{"compound": "polar orthorhombic (Pca21) ZrO2 with Mg on 6.25% of the cation sites and compensating vacancies on 3.12% of the O sites", "system": "clamped to the polar phase's (001) plane at -2% biaxial strain, in its own lowest orientation, one quasi-random Zr30Mg2O62 cell", "method": "HSE06 on r2SCAN+rVV10 geometries", "remark": "not checked against measurements", "theoretical energy band gap (counting any defect levels) [eV]": 5.2}
{"compound": "germanium (space group Fd-3m) substitutionally doped with beryllium to 3.4×10²⁰ atoms/cm³ (0.781 atomic percent)", "system": "periodic dopants in charge state q = 0, undoped lattice parameters from r2SCAN, w/o SOC, CB edge taken as E_c(L)", "method": "LAK on r2SCAN geometries", "remark": "not checked against measurements", "p/N_A": 2}
{"compound": "ZrHfO₄", "space_group": "Pc", "system": "hafnium-site rhodium, polar orthorhombic phase, Hf and Zr in alternate (001) planes, charge 0, spin 1/2, about C1 symmetry, nucleus: O with 1 Hf at 2.02 Å and 2 Zr at 2.02 to 2.13 Å, 2.81 Å from the atom with the most spin", "method": "DD-PBE0 on HSE06 geometries", "¹⁷O Fermi contact term [MHz]": -6.75, "A_dip(¹⁷O) (A∥ = A_iso + 2A_dip) [MHz]": -2.65, "spin density integrated over the atom's Voronoi cell [electrons]": 0.016}
{"compound": "splitting of chemisorbed CH₂ into adsorbed CH and a hydrogen adatom on Al-terminated NiAl(100)", "method": "rev-vdW-DF2", "C-H bond length in the transition state (breaking bond) [Å]": 1.61, "abs(ν_imag) at the TS, rigid slab [cm^-1]": 1248, "total net Bader charge of the adsorbed species in the TS geometry [e]": -2.08, "zero-point energy correction to the forward activation energy [eV]": -0.20}
{"compound": "bare Ni(111) surface", "system": "ordered monolayer of the thiol C10H5F17S (R-SH → RS* + ½ H2, R = 1H,1H,2H,2H-perfluorodecyl), packing density 2.75 molecules/nm², 1 per supercell", "method": "rev-vdW-DF2", "number of tail bonds in the gauche conformation [per cell]": 0, "average number of molecule–surface bonds [per molecule]": 3, "average length of the bonds between the molecule's sulfur and surface nickel [Å]": 2.25}
{"compound": "hexagonal La₂O₃", "space_group": "P3̄m1", "system": "lanthanum-site cobalt, N↑ − N↓ equivalent to 3 μB at q = -1 and 2 μB at q = -2, higher-lying local minimum at q = -1", "method": "HISS", "remark": "it has rearranged away from the named sites; the carrier changes its orbital on the way; such barriers missed their lab check, and real ones can be far lower", "electron capture barrier from Marcus theory (initial charge state -1) [eV]": 0.02}
{"compound": "amorphous In-Ga-Zn oxide (In:Ga:Zn = 3:1:1)", "system": "In atom (bonded to 5 O; 3.98 Å from the defect) at an O vacancy with one H 2.7 Å away (charge -1; as H on metal; the missing O was bonded to 2 In and 1 Ga; the metals nearest to the vacant site are In at 1.5 Å, Ga at 1.7 Å, In at 2.9 Å, Zn at 3.2 Å and In at 3.3 Å)", "method": "DFT (r2SCAN)", "remark": "such values missed their lab check, which had only other elements; a learned potential made the glass; metals trap two of the electrons, and in HSE06 such forms are almost never as stable as charge +1; includes a lasting rearrangement of the glass", "C_Q(¹¹⁵In) [MHz]": -239, "asymmetry parameter η of the electric field gradient tensor": 0.82}
{"compound": "indium gallium oxide (amorphous, 2 In per 1 Ga)", "system": "In atom (bonded to 7 O at 2.13 to 2.43 Å), quenched, defect-free, sample ID 3", "method": "r2SCAN with semicore states", "remark": "such values missed their lab check, which had only other elements; a learned potential made the glass", "C_Q(¹¹⁵In) [MHz]": -163}